Relaxed structures from a DFT study of these cases:
- (cyclopentadienyl)trimethoxohafnium adsorbed on a full inhibitor layer of (dimethylamino)trimethylsilane (bound by SiMe3(NMe2) + H* → SiC3H9* + C2H7N; 2.5 per nm²) on amorphous HfO2 with 6.7 OH per nm²
- the reaction O-H* + HfCp(OMe)3 → O-Hf(C5H5)(OMe)2* + MeOH (HfCp(OMe)3 = (cyclopentadienyl)trimethoxohafnium) at a full inhibitor layer of (dimethylamino)trimethylsilane (bound by SiMe3(NMe2) + H* → SiC3H9* + C2H7N; 2.5 per nm²) on amorphous HfO2 with 6.7 OH per nm²
- the reaction O-[C3H9Si]* + HfCp(OMe)3 → O-Hf(C5H5)(OMe)2* + [C3H9Si]OMe (HfCp(OMe)3 = (cyclopentadienyl)trimethoxohafnium) at a full inhibitor layer of (dimethylamino)trimethylsilane (bound by SiMe3(NMe2) + H* → SiC3H9* + C2H7N; 2.5 per nm²) on amorphous HfO2 with 6.7 OH per nm²
- the reaction O-H* + HfCp(OMe)3 → O-Hf(OMe)3* + CpH (HfCp(OMe)3 = (cyclopentadienyl)trimethoxohafnium) at a full inhibitor layer of (dimethylamino)trimethylsilane (bound by SiMe3(NMe2) + H* → SiC3H9* + C2H7N; 2.5 per nm²) on amorphous HfO2 with 6.7 OH per nm²
- (cyclopentadienyl)trimethoxohafnium adsorbed on a full inhibitor layer of (dimethylamino)trimethylsilane (bound by SiMe3(NMe2) + H* → SiC3H9* + C2H7N; 2.5 per nm²), less one molecule per cell, on amorphous HfO2 with 6.7 OH per nm²
- the reaction O-H* + HfCp(OMe)3 → O-Hf(C5H5)(OMe)2* + MeOH (HfCp(OMe)3 = (cyclopentadienyl)trimethoxohafnium) at a full inhibitor layer of (dimethylamino)trimethylsilane (bound by SiMe3(NMe2) + H* → SiC3H9* + C2H7N; 2.5 per nm²), less one molecule per cell, on amorphous HfO2 with 6.7 OH per nm²
- the reaction O-H* + HfCp(OMe)3 → O-Hf(OMe)3* + CpH (HfCp(OMe)3 = (cyclopentadienyl)trimethoxohafnium) at a full inhibitor layer of (dimethylamino)trimethylsilane (bound by SiMe3(NMe2) + H* → SiC3H9* + C2H7N; 2.5 per nm²), less one molecule per cell, on amorphous HfO2 with 6.7 OH per nm²
- the reaction O-[C3H9Si]* + HfCp(OMe)3 → O-Hf(C5H5)(OMe)2* + [C3H9Si]OMe (HfCp(OMe)3 = (cyclopentadienyl)trimethoxohafnium) at a full inhibitor layer of (dimethylamino)trimethylsilane (bound by SiMe3(NMe2) + H* → SiC3H9* + C2H7N; 2.5 per nm²), less one molecule per cell, on amorphous HfO2 with 6.7 OH per nm²

They can include metastable forms and reference structures, such as a clean host or a free molecule. Learned potentials proposed many of the starting structures, and made any amorphous part.

A slab (C9H38Hf28O63Si3), relaxed in r2SCAN+rVV10 with the first 49 atoms held:
141
Lattice="11.0452 0 0 -0.3012 10.8186 0 0 0 30" pbc="T T F"
H 3.936 6.808 6
O 4.147 7.473 6.655
H 0.503 1.544 7.021
H 2.618 3.776 7.005
O 1.034 0.885 7.479
O 1.971 3.436 7.627
H 6.892 8.544 7.691
O 1.544 9.102 7.87
O 9.528 8.735 8.066
Hf 3.057 7.979 8.209
H 4.377 10.627 8.22
O 2.018 6.307 8.3
O 4.565 9.685 8.312
O 6.901 8.257 8.61
Hf -0.088 9.996 8.559
O 10.165 4.413 8.75
Hf 2.333 1.742 8.914
O 4.261 1.958 8.916
Hf 1.026 4.792 8.981
H 6.879 6.044 8.958
O 9.872 0.572 9.287
O 6.962 5.309 9.578
O 7.571 2.533 9.751
Hf 8.725 8.243 9.782
O 1.72 0.124 9.932
Hf 5.617 9.168 10.042
O 1.548 3.061 10.13
Hf 8.717 4.309 10.109
O 3.958 7.954 10.117
Hf 5.618 2.347 10.356
O 9.403 6.454 10.389
O 10.53 9.066 10.431
O 5.564 0.263 10.567
Hf 8.797 1.012 10.78
O 7.66 9.826 10.836
O 0.983 5.385 10.872
O 5.046 4.194 10.951
O 6.887 7.56 10.973
O 9.74 2.813 11.216
Hf 6.206 5.764 11.69
O 1.466 8.172 11.661
Hf 0.733 10.249 11.7
Hf -0.152 6.857 11.828
Hf 0.517 3.438 11.92
O 7.726 4.499 11.956
O 4.279 2.079 12.061
O 6.846 1.814 12.203
Hf 3.387 7.977 12.179
O 5.192 9.052 12.168
O 9.964 0.185 12.263
O 4.173 6.123 12.346
O 0.998 1.493 12.351
Hf 5.181 0.306 12.646
O 10.282 5.044 12.593
O 2.785 10.195 12.572
Hf 4.038 3.955 12.81
O 9.401 8.105 12.805
Hf 7.375 8.683 12.758
O 2.067 4.015 13.151
O 6.741 6.884 13.476
O 6.717 10.459 13.486
Hf 7.48 3.151 13.581
O 5.803 4.318 13.6
O 0.439 9.911 13.731
O 0.386 6.877 13.914
Hf 10.778 1.069 13.99
O -0.064 3.16 14.198
O 2.995 8.101 14.244
O 8.849 1.749 14.317
O 4.505 0.001 14.559
Hf 10.234 5.157 14.577
O 3.852 2.787 14.824
O 8.288 4.701 14.843
Hf 10.138 8.612 14.753
Hf 2.25 10.079 14.756
O 6.468 1.876 14.908
O 7.916 8.753 14.884
H 5.73 4.907 14.952
O 1.546 1.233 15.078
Hf 1.862 3.344 15.103
Hf 7.887 0.158 15.16
O 3.201 5.223 15.152
Hf 7.461 6.661 15.397
Hf 1.894 6.821 15.374
O 9.604 10.531 15.385
O 9.496 6.84 15.614
O 0.751 5.034 15.817
Hf 4.836 1.459 15.918
O 5.83 5.348 15.873
O 0.983 8.642 15.867
O 3.383 0 16.687
O 6.669 0.263 16.85
Hf 4.164 4.869 16.928
H 10.406 2.997 17.245
O 2.537 3.442 17.164
O 2.909 6.613 17.215
O 6.911 7.376 17.158
H 0.134 1.4 17.27
H 2.741 0.163 17.383
O 5.113 2.966 17.411
H 6.331 6.869 17.738
H 5.992 3.079 17.785
C -0.04 2.31 17.85
H 2.942 7.141 18.015
H 8.351 8.905 17.995
H 9.21 10.465 18.035
Si 6.768 10.747 18.435
Si 1.548 3.085 18.457
C 8.412 9.875 18.494
H 5.237 8.85 18.588
H 10.4 2.035 18.72
H 0.649 5.359 18.722
O 4.879 5.534 18.67
H 7.853 2.272 18.811
C 5.384 9.758 19.176
H 4.451 10.328 19.162
H 2.252 0.825 19.277
C 7.235 1.552 19.36
C 1.175 4.658 19.375
H 8.696 9.699 19.536
C 2.436 1.864 19.566
H 3.515 2.034 19.551
H 6.262 2.004 19.56
H 2.093 5.142 19.716
H 7.032 7.45 19.899
H 7.603 5.804 20.129
H 3.705 7.925 20.217
H 5.594 9.477 20.21
H 7.719 1.39 20.327
H 0.554 4.468 20.253
Si 5.135 5.86 20.254
C 6.863 6.534 20.468
H 2.096 1.961 20.601
C 3.862 7.083 20.894
H 5.715 3.558 21.013
H 2.896 6.606 21.073
H 3.978 3.85 21.153
C 4.964 4.305 21.277
H 7.067 6.746 21.521
H 4.193 7.503 21.848
H 5.087 4.534 22.339

A slab (C9H38Hf28O63Si3), relaxed in r2SCAN+rVV10 with the first 49 atoms held:
141
Lattice="11.0452 0 0 -0.3012 10.8186 0 0 0 30" pbc="T T F"
H 3.936 6.808 6
O 4.147 7.473 6.655
H 0.503 1.544 7.021
H 2.618 3.776 7.005
O 1.034 0.885 7.479
O 1.971 3.436 7.627
H 6.892 8.544 7.691
O 1.544 9.102 7.87
O 9.528 8.735 8.066
Hf 3.057 7.979 8.209
H 4.377 10.627 8.22
O 2.018 6.307 8.3
O 4.565 9.685 8.312
O 6.901 8.257 8.61
Hf -0.088 9.996 8.559
O 10.165 4.413 8.75
Hf 2.333 1.742 8.914
O 4.261 1.958 8.916
Hf 1.026 4.792 8.981
H 6.879 6.044 8.958
O 9.872 0.572 9.287
O 6.962 5.309 9.578
O 7.571 2.533 9.751
Hf 8.725 8.243 9.782
O 1.72 0.124 9.932
Hf 5.617 9.168 10.042
O 1.548 3.061 10.13
Hf 8.717 4.309 10.109
O 3.958 7.954 10.117
Hf 5.618 2.347 10.356
O 9.403 6.454 10.389
O 10.53 9.066 10.431
O 5.564 0.263 10.567
Hf 8.797 1.012 10.78
O 7.66 9.826 10.836
O 0.983 5.385 10.872
O 5.046 4.194 10.951
O 6.887 7.56 10.973
O 9.74 2.813 11.216
Hf 6.206 5.764 11.69
O 1.466 8.172 11.661
Hf 0.733 10.249 11.7
Hf -0.152 6.857 11.828
Hf 0.517 3.438 11.92
O 7.726 4.499 11.956
O 4.279 2.079 12.061
O 6.846 1.814 12.203
Hf 3.387 7.977 12.179
O 5.192 9.052 12.168
O 9.966 0.185 12.261
O 4.173 6.123 12.345
O 0.999 1.493 12.35
Hf 5.182 0.306 12.646
O 10.282 5.044 12.592
O 2.785 10.195 12.572
Hf 4.038 3.955 12.81
O 9.401 8.105 12.805
Hf 7.375 8.681 12.759
O 2.068 4.015 13.151
O 6.741 6.883 13.475
O 6.719 10.459 13.486
Hf 7.48 3.151 13.581
O 5.803 4.318 13.601
O 0.439 9.911 13.731
O 0.387 6.876 13.914
Hf 10.778 1.069 13.991
O -0.064 3.16 14.198
O 2.995 8.102 14.244
O 8.85 1.75 14.316
O 4.507 0 14.558
Hf 10.234 5.156 14.577
O 3.852 2.786 14.825
O 8.289 4.7 14.843
Hf 10.139 8.611 14.754
Hf 2.251 10.079 14.754
O 6.469 1.875 14.908
O 7.915 8.75 14.885
H 5.73 4.908 14.953
O 1.545 1.233 15.078
Hf 1.863 3.343 15.103
Hf 7.887 0.158 15.16
O 3.201 5.221 15.153
Hf 7.461 6.661 15.398
Hf 1.895 6.821 15.373
O 9.603 10.531 15.384
O 9.496 6.839 15.613
O 0.751 5.035 15.818
Hf 4.836 1.459 15.919
O 5.83 5.348 15.874
O 0.983 8.641 15.866
O 3.38 0.003 16.685
O 6.668 0.263 16.85
Hf 4.165 4.868 16.929
H 10.419 2.979 17.232
O 2.538 3.44 17.163
O 2.913 6.617 17.211
O 6.922 7.37 17.164
H 0.143 1.381 17.3
H 2.733 0.175 17.375
O 5.115 2.965 17.409
H 6.345 6.863 17.747
H 5.991 3.077 17.793
C -0.034 2.304 17.858
H 2.941 7.141 18.014
H 8.355 8.911 17.987
H 9.203 10.477 18.051
Si 6.759 10.739 18.435
Si 1.553 3.088 18.46
C 8.406 9.876 18.496
H 5.229 8.836 18.579
H 10.397 2.051 18.729
H 0.609 5.344 18.732
O 4.869 5.528 18.677
H 7.831 2.266 18.825
H 4.437 10.318 19.133
C 5.37 9.747 19.163
H 2.314 0.836 19.266
C 7.219 1.54 19.37
C 1.185 4.668 19.368
H 8.684 9.689 19.538
C 2.444 1.877 19.577
H 6.245 1.987 19.58
H 3.516 2.089 19.607
H 2.108 5.178 19.647
H 6.996 7.48 19.938
H 7.58 5.832 20.117
H 3.645 7.909 20.182
H 5.565 9.473 20.202
H 7.71 1.371 20.332
H 0.617 4.483 20.284
Si 5.111 5.868 20.26
C 6.837 6.547 20.481
H 2.06 1.944 20.598
C 3.831 7.092 20.882
H 5.68 3.567 21.037
H 2.878 6.605 21.1
H 3.945 3.875 21.181
C 4.935 4.322 21.296
H 7.044 6.73 21.539
H 4.174 7.551 21.814
H 5.064 4.562 22.355

A slab (C17H52Hf29O66Si3), relaxed in r2SCAN+rVV10 with the first 49 atoms held:
167
Lattice="11.0452 0 0 -0.3012 10.8186 0 0 0 32.5" pbc="T T F"
H 3.936 6.808 6
O 4.147 7.473 6.655
H 0.503 1.544 7.021
H 2.618 3.776 7.005
O 1.034 0.885 7.479
O 1.971 3.436 7.627
H 6.892 8.544 7.691
O 1.544 9.102 7.869
O 9.528 8.735 8.066
Hf 3.057 7.979 8.209
H 4.377 10.627 8.22
O 2.018 6.307 8.3
O 4.565 9.685 8.312
O 6.901 8.257 8.61
Hf -0.088 9.996 8.559
O 10.165 4.413 8.75
Hf 2.333 1.742 8.914
O 4.261 1.958 8.916
Hf 1.026 4.792 8.981
H 6.879 6.044 8.958
O 9.872 0.572 9.287
O 6.962 5.309 9.578
O 7.571 2.533 9.751
Hf 8.725 8.243 9.782
O 1.72 0.124 9.932
Hf 5.617 9.168 10.042
O 1.548 3.061 10.13
Hf 8.717 4.309 10.109
O 3.958 7.954 10.117
Hf 5.618 2.347 10.356
O 9.403 6.454 10.389
O 10.53 9.066 10.431
O 5.564 0.263 10.567
Hf 8.797 1.012 10.78
O 7.66 9.826 10.836
O 0.983 5.385 10.872
O 5.046 4.194 10.951
O 6.887 7.56 10.973
O 9.74 2.813 11.216
Hf 6.206 5.764 11.69
O 1.466 8.172 11.661
Hf 0.733 10.249 11.7
Hf -0.152 6.857 11.828
Hf 0.517 3.438 11.92
O 7.726 4.499 11.956
O 4.279 2.079 12.061
O 6.846 1.814 12.203
Hf 3.387 7.977 12.179
O 5.192 9.052 12.168
O 9.973 0.189 12.263
O 1.004 1.505 12.366
O 4.172 6.123 12.359
Hf 5.193 0.309 12.638
O 10.284 5.042 12.604
O 2.775 10.194 12.571
Hf 7.38 8.695 12.748
Hf 4.031 3.937 12.808
O 9.397 8.103 12.79
O 2.061 4.077 13.176
O 6.732 6.892 13.474
O 6.725 10.472 13.47
Hf 7.454 3.167 13.596
O 5.78 4.324 13.622
O 0.435 9.903 13.735
O 0.364 6.893 13.922
Hf 10.782 1.071 14.005
O -0.059 3.166 14.236
O 2.989 8.084 14.218
O 8.846 1.756 14.32
O 4.218 10.796 14.536
Hf 10.22 5.167 14.591
O 3.807 2.723 14.748
Hf 10.131 8.597 14.747
Hf 2.258 10.066 14.741
O 7.928 8.768 14.848
O 6.459 1.879 14.921
O 8.263 4.703 14.858
O 1.534 1.209 15.103
Hf 1.863 3.345 15.136
H 5.598 4.951 15.131
Hf 7.893 0.156 15.151
O 3.182 5.109 15.385
Hf 7.399 6.675 15.379
Hf 1.927 6.817 15.375
O 9.607 10.531 15.404
O 9.44 6.844 15.63
O 0.742 5.088 15.825
Hf 4.799 1.46 15.879
O 0.985 8.606 15.88
O 5.761 5.405 16.006
O 3.132 10.759 16.653
O 6.705 0.265 16.853
H 10.204 2.765 17.041
O 3.203 6.928 17.047
O 6.778 7.622 17.031
O 2.381 3.274 17.233
Hf 4.074 4.897 17.198
H 2.78 0.118 17.335
H 0.843 0.308 17.447
O 4.99 2.93 17.431
H 7.439 4.51 17.53
H 6.13 7.153 17.564
H 5.874 3.003 17.806
H 10.508 4.324 17.817
H 3.049 7.469 17.824
C 10.598 3.247 17.945
H 8.259 8.831 18.122
H 9.171 10.351 18.1
Si 1.295 2.66 18.333
C 1.102 0.792 18.392
Si 6.755 10.767 18.437
C 7.287 4.977 18.511
H 7.852 5.914 18.531
C 8.351 9.815 18.587
H 7.957 2.225 18.719
O 5.902 5.219 18.717
H 5.092 8.974 18.723
H 9.956 2.935 18.775
H 1.95 0.287 18.867
H 0.797 5.809 18.918
H 4.391 10.562 19.026
H 0.259 0.624 19.073
O 3.461 5.356 19.072
C 5.275 9.942 19.194
C 7.321 1.577 19.327
H 7.681 4.305 19.276
H 1.658 8.733 19.261
H 10.554 6.853 19.532
H 6.391 2.106 19.552
H 8.622 9.692 19.641
H 3.261 8.108 19.652
C 0.283 6.134 19.824
H 6.797 7.776 19.983
C 1.76 3.041 20.093
C 2.3 8.391 20.08
H 7.842 1.414 20.275
H 2.727 2.59 20.328
H 1.847 4.102 20.291
H 10.831 5.267 20.265
H 5.403 9.813 20.27
Hf 4.793 5.398 20.456
H 2.485 9.248 20.732
H 1.007 2.6 20.755
C 6.489 7.238 20.869
H 8.045 5.659 21.045
Si 1.462 6.991 20.967
O 4.829 3.591 21.127
C 7.148 6.118 21.43
H 4.645 8.311 21.526
O 2.673 5.955 21.587
H 4.835 1.635 21.733
C 5.352 7.51 21.668
C 5.232 2.612 22.032
H 6.324 2.535 22.073
H -0.163 8.425 22.097
C 0.534 7.657 22.445
H 1.364 4.658 22.568
C 6.439 5.715 22.578
C 2.33 5.145 22.721
C 5.324 6.559 22.721
H 3.087 4.37 22.826
H 4.869 2.834 23.044
H -0.059 6.898 22.959
H 6.682 4.874 23.209
H 1.2 8.125 23.174
H 4.583 6.506 23.503
H 2.29 5.752 23.628

A slab (C13H40Hf29O65Si2), relaxed in r2SCAN+rVV10 with the first 49 atoms held:
149
Lattice="11.0452 0 0 -0.3012 10.8186 0 0 0 32.5" pbc="T T F"
H 3.936 6.808 6
O 4.147 7.473 6.655
H 0.503 1.544 7.021
H 2.618 3.776 7.005
O 1.034 0.885 7.479
O 1.971 3.436 7.627
H 6.892 8.544 7.691
O 1.544 9.102 7.869
O 9.528 8.735 8.066
Hf 3.057 7.979 8.209
H 4.377 10.627 8.22
O 2.018 6.307 8.3
O 4.565 9.685 8.312
O 6.901 8.257 8.61
Hf -0.088 9.996 8.559
O 10.165 4.413 8.75
Hf 2.333 1.742 8.914
O 4.261 1.958 8.916
Hf 1.026 4.792 8.981
H 6.879 6.044 8.958
O 9.872 0.572 9.287
O 6.962 5.309 9.578
O 7.571 2.533 9.751
Hf 8.725 8.243 9.782
O 1.72 0.124 9.932
Hf 5.617 9.168 10.042
O 1.548 3.061 10.13
Hf 8.717 4.309 10.109
O 3.958 7.954 10.117
Hf 5.618 2.347 10.356
O 9.403 6.454 10.389
O 10.53 9.066 10.431
O 5.564 0.263 10.567
Hf 8.797 1.012 10.78
O 7.66 9.826 10.836
O 0.983 5.385 10.872
O 5.046 4.194 10.951
O 6.887 7.56 10.973
O 9.74 2.813 11.216
Hf 6.206 5.764 11.69
O 1.466 8.172 11.661
Hf 0.733 10.249 11.7
Hf -0.152 6.857 11.828
Hf 0.517 3.438 11.92
O 7.726 4.499 11.956
O 4.279 2.079 12.061
O 6.846 1.814 12.203
Hf 3.387 7.977 12.179
O 5.192 9.052 12.168
O 9.964 0.186 12.263
O 0.995 1.492 12.346
O 4.171 6.126 12.347
Hf 5.182 0.307 12.647
O 10.281 5.044 12.589
O 2.785 10.196 12.572
Hf 4.035 3.953 12.807
O 9.401 8.107 12.819
Hf 7.374 8.672 12.765
O 2.064 4.02 13.147
O 6.752 6.873 13.468
O 6.724 10.456 13.492
Hf 7.473 3.158 13.579
O 5.801 4.329 13.596
O 0.438 9.912 13.73
O 0.404 6.867 13.91
Hf 10.774 1.069 13.988
O -0.061 3.159 14.197
O 8.849 1.761 14.325
O 2.999 8.104 14.253
O 4.505 0.018 14.558
Hf 10.25 5.154 14.574
Hf 2.255 10.091 14.746
O 3.855 2.795 14.8
O 8.297 4.711 14.835
Hf 10.146 8.619 14.761
O 6.476 1.885 14.915
H 5.671 5.012 14.911
O 7.892 8.732 14.916
O 1.551 1.234 15.058
Hf 1.869 3.347 15.1
Hf 7.871 0.173 15.164
O 3.185 5.219 15.156
Hf 7.502 6.643 15.4
Hf 1.895 6.824 15.382
O 9.588 10.53 15.378
O 9.532 6.84 15.612
O 0.749 5.023 15.832
O 5.779 5.451 15.829
Hf 4.832 1.487 15.929
O 0.979 8.65 15.865
O 3.365 0.032 16.682
O 6.579 0.233 16.817
Hf 4.171 4.873 16.931
H 10.632 2.446 17.108
O 2.567 3.418 17.159
O 2.903 6.608 17.226
H 2.695 0.207 17.349
H 8.506 3.289 17.315
O 7.189 7.085 17.31
H 0.527 0.993 17.407
O 5.162 3.001 17.378
H 4.948 8.59 17.459
H 6.363 6.822 17.731
H 6.031 3.14 17.815
C 0.204 1.936 17.854
H 8.756 4.957 17.87
H 8.453 8.94 17.879
H 3.022 7.158 18.003
H 8.866 10.651 18.125
C 8.529 3.936 18.199
Si 6.435 10.352 18.325
C 5.11 9.041 18.44
Si 1.637 2.968 18.463
C 8.224 9.831 18.464
H 10.596 1.698 18.699
H 0.502 5.157 18.661
O 4.881 5.57 18.679
H 4.171 9.515 18.741
H 9.325 3.594 18.865
O 7.286 3.878 18.857
H 5.335 8.243 19.144
H 2.991 0.994 19.211
C 1.061 4.508 19.341
H 8.495 9.635 19.505
H 5.445 1.255 19.599
C 2.645 1.938 19.64
H 7.601 7.599 19.599
C 6.425 0.78 19.673
H 7.172 1.576 19.69
H 1.918 5.074 19.718
H 3.526 2.492 19.969
Hf 6.123 4.931 20.031
H 0.426 4.262 20.196
H 9.196 5.639 20.437
H 2.048 1.692 20.523
C 7.432 6.99 20.472
H 6.467 0.256 20.635
C 8.27 5.937 20.907
O 5.142 3.599 21.023
C 6.31 7.036 21.341
H 5.483 7.728 21.28
C 7.675 5.336 22.041
H 5.179 1.867 22.116
C 4.854 2.91 22.201
C 6.466 6.015 22.309
H 3.776 2.918 22.393
H 8.058 4.485 22.585
H 5.363 3.36 23.061
H 5.766 5.782 23.098

A slab (C14H44Hf29O66Si2), relaxed in r2SCAN+rVV10 with the first 49 atoms held:
155
Lattice="11.0452 0 0 -0.3012 10.8186 0 0 0 30" pbc="T T F"
H 3.936 6.808 6
O 4.147 7.473 6.655
H 0.503 1.544 7.021
H 2.618 3.776 7.005
O 1.034 0.885 7.479
O 1.971 3.436 7.627
H 6.892 8.544 7.691
O 1.544 9.102 7.87
O 9.528 8.735 8.066
Hf 3.057 7.979 8.209
H 4.377 10.627 8.22
O 2.018 6.307 8.3
O 4.565 9.685 8.312
O 6.901 8.257 8.61
Hf -0.088 9.996 8.559
O 10.165 4.413 8.75
Hf 2.333 1.742 8.914
O 4.261 1.958 8.916
Hf 1.026 4.792 8.981
H 6.879 6.044 8.958
O 9.872 0.572 9.287
O 6.962 5.309 9.578
O 7.571 2.533 9.751
Hf 8.725 8.243 9.782
O 1.72 0.124 9.932
Hf 5.617 9.168 10.042
O 1.548 3.061 10.13
Hf 8.717 4.309 10.109
O 3.958 7.954 10.117
Hf 5.618 2.347 10.356
O 9.403 6.454 10.389
O 10.53 9.066 10.431
O 5.564 0.263 10.567
Hf 8.797 1.012 10.78
O 7.66 9.826 10.836
O 0.983 5.385 10.872
O 5.046 4.194 10.951
O 6.887 7.56 10.973
O 9.74 2.813 11.216
Hf 6.206 5.764 11.69
O 1.466 8.172 11.661
Hf 0.733 10.249 11.7
Hf -0.152 6.857 11.828
Hf 0.517 3.438 11.92
O 7.726 4.499 11.956
O 4.279 2.079 12.061
O 6.846 1.814 12.203
Hf 3.387 7.977 12.179
O 5.192 9.052 12.168
O 9.967 0.189 12.247
O 1.005 1.496 12.34
O 4.179 6.127 12.351
Hf 5.194 0.301 12.647
O 10.27 5.051 12.578
O 2.789 10.184 12.554
Hf 4.028 3.958 12.803
O 9.382 8.107 12.8
Hf 7.361 8.705 12.78
O 2.053 4.062 13.137
O 6.736 6.895 13.49
Hf 7.459 3.131 13.617
O 5.793 4.308 13.616
O 6.704 10.457 13.592
O 0.446 9.894 13.708
O 0.367 6.884 13.91
Hf 10.76 1.07 13.964
O -0.087 3.165 14.163
O 2.989 8.101 14.247
O 8.83 1.73 14.372
O 4.464 0.03 14.539
Hf 10.204 5.158 14.555
O 3.809 2.821 14.747
Hf 10.134 8.59 14.73
Hf 2.234 10.072 14.728
O 8.266 4.696 14.842
O 7.913 8.736 14.917
O 1.542 1.239 15.046
H 5.721 4.896 14.992
O 6.488 1.902 15.053
Hf 1.831 3.357 15.07
O 3.191 5.242 15.167
Hf 7.915 0.14 15.303
O 9.633 10.506 15.274
Hf 7.433 6.669 15.403
Hf 1.876 6.819 15.373
O 9.469 6.822 15.62
O 0.72 5.045 15.788
Hf 4.741 1.504 15.888
O 5.817 5.341 15.91
O 0.965 8.638 15.863
O 3.019 10.812 16.686
O 6.283 0.17 16.869
H 10.393 2.867 16.888
Hf 4.126 4.863 16.948
H 5.689 10.08 17.036
H 0.21 1.334 17.075
O 2.455 3.483 17.129
O 2.845 6.606 17.237
O 6.825 7.459 17.15
H 2.611 0.221 17.295
O 4.94 2.947 17.417
H 8.385 4.043 17.442
H 9.246 8.629 17.403
O 8.271 10.443 17.502
C 10.959 2.249 17.592
H 10.314 10.053 17.608
H 6.265 6.884 17.689
H 5.86 2.895 17.791
C 9.358 9.607 17.882
H 2.829 7.123 18.045
O 7.321 2.513 18.31
Si 1.377 3.117 18.339
H 10.275 1.966 18.395
C 7.972 3.766 18.417
H 0.333 5.34 18.515
H 7.252 4.531 18.717
O 4.827 5.533 18.7
H 4.152 10.641 18.812
Hf 7.501 0.645 18.904
H 5.945 8.646 18.972
H 9.343 9.433 18.963
H 8.78 3.716 19.153
C 0.849 4.674 19.211
H 2.123 0.908 19.257
C 2.243 1.961 19.53
H 3.312 2.184 19.531
C 4.943 10.559 19.543
H 1.705 5.213 19.622
C 5.872 9.492 19.641
O 9.104 1.018 19.918
H 3.667 8.09 19.896
H 0.174 4.444 20.04
H 7.14 6.936 20.001
Si 4.865 5.916 20.286
H 10.872 0.264 20.632
C 5.55 0.681 20.552
H 1.872 2.066 20.551
C 3.64 7.293 20.642
H 5.026 1.605 20.737
H 2.621 6.901 20.689
C 6.743 9.774 20.717
C 6.62 6.36 20.77
H 7.195 5.445 20.936
C 9.985 0.81 20.972
H 7.577 9.167 21.035
H 3.373 4.091 21.128
H 5.081 3.635 21.214
C 6.663 0.199 21.273
C 4.377 4.458 21.349
H 10.317 1.768 21.389
H 3.85 7.768 21.604
H 6.64 6.935 21.698
H 9.516 0.232 21.78
H 7.156 0.705 22.09
H 4.401 4.741 22.406
